r²SCAN+D3(BJ) run on Y4Se3SCl4 (Fmm2), +0.75% shear strain between [100] and [001] finished: total energy per atom referenced to zero strain = 0.035 meV atom⁻¹, shear component of the stress tensor = 0.056 GPa
PBEsol run on ordered Sn0.6Si0.3Ge0.1 (R3m), -0.5% uniaxial strain parallel to [11-20] finished: total energy per atom referenced to zero strain = 0.193 meV atom⁻¹, tension-positive uniaxial stress = -0.427 GPa
r²SCAN+D3(BJ) run on A-type yttrium sesquioxide, +5.4% shear deformation between [0001] and [11-20] finished: total energy per atom referenced to zero strain = 11.22 meV atom⁻¹, shear component of the stress tensor = 4.953 GPa
MACE-MPA-0+D3(BJ) (machine-learned potential) run on AlNbO4 (aluminum orthoniobate) (Cmmm), +1.5% uniaxial strain parallel to [100] finished: total energy per atom referenced to zero strain = 3.515 meV atom⁻¹, tension-positive uniaxial stress = 7.087 GPa
EAM (force field) run on B11 TiAg, uniaxial [110] strain of +2.4%, laterally clamped finished: total energy per atom referenced to zero strain = 3.413 meV atom⁻¹, tension-positive uniaxial stress = 2.473 GPa
PET-OMat-S+D3(BJ) (machine-learned potential) run on HfZrTiS6 (P3m1), -1.5% uniaxial strain parallel to [11-20] finished: total energy per atom referenced to zero strain = 1.826 meV atom⁻¹, tension-positive uniaxial stress = -1.919 GPa
SevenNet-0 (machine-learned potential) run on Pb3MgSe2Te2 (R3m), ε_biax = +2% in the (10-10) plane finished: total energy per atom referenced to zero strain = 4.745 meV atom⁻¹, mean biaxial stress (tension positive) = 1.245 GPa
PBEsol run on ordered Si0.5Sn0.5 (P-6m2), ε_biax = -1% in the (0001) plane finished: total energy per atom referenced to zero strain = 2.538 meV atom⁻¹, mean biaxial stress (tension positive) = -1.538 GPa